Simulation summary

BLYP predicts that hexagonal molybdenum monophosphide ((11-20)-plane biaxial strain: +2%, cell clamped out of plane) has an average DOS within approximately ±0.2 eV of the Fermi level of 0.484 states/eV per atom, a Fermi velocity averaged over the Fermi surface of 5.163 10⁵ m/s, an orientationally averaged unscreened plasma frequency of 4.874 eV, a (ρλ)_avg over directions of 12.02 10⁻¹⁶ Ω m², a strain energy of 17.43 meV per atom and an average in-plane stress (σxx + σyy)/2 (tensile > 0) of 8.765 GPa.
HSE06 hybrid DFT predicts that TiZr2Si2 (P4/mbm) (on the lattice of TiTa2Si2) has an average DOS within approximately ±0.2 eV of the Fermi level of 0.656 states/eV per atom.
r²SCAN-L predicts that tetragonal Ta3ZrW2 (P4/mmm) has an average DOS within approximately ±0.2 eV of the Fermi level of 1.010 states/eV per atom.
mBEEF predicts that triclinic FeN4 (iron tetranitride) (P-1) (-3% (001) biaxial strain) has an average DOS within approximately ±0.2 eV of the Fermi level of 0.093 states/eV per atom, a maximum local spin moment of 0.000 μB, a strain energy of 28.42 meV per atom and an average in-plane stress (σxx + σyy)/2 (tensile > 0) of -20.88 GPa.
DFT (PBEsol) gives NiSi2 (Fm-3m) an average DOS within approximately ±0.2 eV of the Fermi level of 0.298 states/eV per atom and a Fermi velocity averaged over the Fermi surface of 6.564 10⁵ m/s.
optB88-vdW gives cubic antiperovskite Ca3AuN (+1.2% uniaxial deformation along [001]) an average DOS within approximately ±0.2 eV of the Fermi level of 0.515 states/eV per atom, a strain energy of 1.033 meV per atom and a stress along the uniaxial loading direction (positive for tension) of 1.249 GPa.
HSE06 hybrid DFT predicts that orthorhombic Ba2Ni3Ga (Pmm2) has an average DOS within approximately ±0.2 eV of the Fermi level of 0.439 states/eV per atom, a Hill shear modulus of 22.70 GPa, an E_Hill of 59.34 GPa, a polycrystalline Poisson's ratio ν (Hill average) of 0.307, a longitudinal wave speed cL in a polycrystal of 3.643 km s⁻¹ and a S-wave velocity of the polycrystalline material of 1.922 km s⁻¹.
rVV10 gives 2H-niobium disulphide (under +6.75% shear between [1-100] and [0001]) an average DOS within approximately ±0.2 eV of the Fermi level of 0.963 states/eV per atom, a strain energy of 3.629 meV per atom and a shear component of the stress tensor of 0.694 GPa.
DFT (PBEsol) gives hexagonal ZrCuSn (P6_3/mmc) an average DOS within approximately ±0.2 eV of the Fermi level of 0.374 states/eV per atom, a Hill shear modulus of 67.60 GPa, an E_Hill of 171.9 GPa, an orientationally averaged unscreened plasma frequency of 3.241 eV, an in-plane Drude plasma frequency of 2.185 eV and a Drude ħω_p (c-axis component) of 4.686 eV.
DFT-LDA gives tetragonal SrLaGe4 (I-4m2) an average DOS within approximately ±0.2 eV of the Fermi level of 0.413 states/eV per atom.
DFT (PBEsol) gives Ti2AgAl3 (P3m1) an average DOS within approximately ±0.2 eV of the Fermi level of 0.714 states/eV per atom, a Hill shear modulus of 36.85 GPa, an E_Hill of 98.96 GPa, an elastic stiffness constant C11 of 151.2 GPa, an elastic stiffness constant C12 of 88.75 GPa and an elastic stiffness constant C13 of 59.19 GPa.
r2SCAN meta-GGA gives cubic Zn (zinc metal) (Fm-3m) an average DOS within approximately ±0.2 eV of the Fermi level of 0.289 states/eV per atom and a Fermi velocity averaged over the Fermi surface of 14.87 10⁵ m/s.